Computed values

formula, space group, system, functional, result
4H-silver, -, initialized in the P63/mmc phase, SCC-DFTB (tight binding), average DOS within approximately ±0.2 eV of the Fermi level 0.346 states/eV per atom; average Fermi velocity 11.29 10⁵ m/s; energy relative to the face-centred cubic (fcc) structure -2.65 meV atom⁻¹
TaNi2, I4/mmm, +2% uniaxial strain along [110], PBE, average DOS within approximately ±0.2 eV of the Fermi level 0.433 states/eV per atom; average Fermi velocity 4.198 10⁵ m/s